Calculated properties

r2SCAN, against HSE06's band edges predicts that interstitial H in K2Te5 (C2/m) has a formation energy of interstitial H⁺ with the Fermi level at the valence band maximum of 1.22 eV.
r2SCAN, against HSE06's band edges gives a hydrogen interstitial defect (H_i) in monoclinic Ba6Ge2O (P21/c) a formation energy of interstitial H⁺ with the Fermi level at the valence band maximum of -0.58 eV.
r2SCAN+rVV10, against HSE06's band edges gives a hydrogen interstitial defect (H_i) in monoclinic Ag2CdSnSe3S (Cm) a formation energy of interstitial H⁺ with the Fermi level at the valence band maximum of 0.62 eV.
r2SCAN, against HSE06's band edges predicts that a hydrogen interstitial defect (H_i) in monoclinic Cu2HgSnSe3S (Cm) has a formation energy of interstitial H⁺ with the Fermi level at the valence band maximum of 0.88 eV.
r2SCAN+rVV10, against HSE06's band edges gives interstitial H in HgCdSe2 (P-4m2) a formation energy of interstitial H⁺ with the Fermi level at the valence band maximum of 0.57 eV.
r2SCAN, against HSE06's band edges predicts that interstitial H in Mg3BN3 (P4/mmm) has a formation energy of interstitial H⁺ with the Fermi level at the valence band maximum of -0.22 eV.
the study of a defect (r2SCAN, against HSE06's band edges) predicts that a hydrogen interstitial defect (H_i) in monoclinic Na3ReN3 (P21/c) has a formation energy of interstitial H⁺ with the Fermi level at the valence band maximum of -0.03 eV and a formation energy of the defect with the Fermi level at mid-gap, under growth conditions that favour it of 1.33 eV.
r2SCAN+rVV10, against HSE06's band edges predicts that a hydrogen interstitial defect (H_i) in tetragonal CuIn3As2Se2 (P-4m2) has a formation energy of interstitial H⁺ with the Fermi level at the valence band maximum of 0.99 eV.